1. Ni5Zn4In (space group P4/mmm): r2SCAN (ρλ)_max (worst transport axis) 13.1 ×10⁻¹⁶ Ω m²
2. Cu12Al3Si (space group P4/mmm): r2SCAN (ρλ)_max (worst transport axis) 9.46 ×10⁻¹⁶ Ω m²
3. La8Zn2Ga (space group C2/m): r2SCAN (ρλ)_max (worst transport axis) 34.6 ×10⁻¹⁶ Ω m²
4. Y8As4S3 (space group C2/m): r2SCAN (ρλ)_max (worst transport axis) 27.6 ×10⁻¹⁶ Ω m²
5. RhPt3B2 (space group Pm): r2SCAN (ρλ)_max (worst transport axis) 18.5 ×10⁻¹⁶ Ω m²
6. Cu2MgTe3 (space group P21/m): r2SCAN+rVV10 (ρλ)_max (worst transport axis) 285 ×10⁻¹⁶ Ω m²
7. Y2Ni3PtGa2 (space group P3m1): r2SCAN (ρλ)_max (worst transport axis) 19.0 ×10⁻¹⁶ Ω m²
8. Pt6InSn (space group P4/mmm): r2SCAN (ρλ)_max (worst transport axis) 19.9 ×10⁻¹⁶ Ω m²
9. ScNb2C3 (space group Pnma): r2SCAN (ρλ)_max (worst transport axis) 23.2 ×10⁻¹⁶ Ω m²
10. HfCo6P4 (space group P-6m2): r2SCAN (ρλ)_max (worst transport axis) 38.1 ×10⁻¹⁶ Ω m², current spin polarisation P 93 %
11. Y6VBi2 (space group P-62m): r2SCAN+rVV10 (ρλ)_max (worst transport axis) 81.5 ×10⁻¹⁶ Ω m², current spin polarisation P -37 %
12. TiTa2Pd (space group P4mm): r2SCAN (ρλ)_max (worst transport axis) 14.7 ×10⁻¹⁶ Ω m²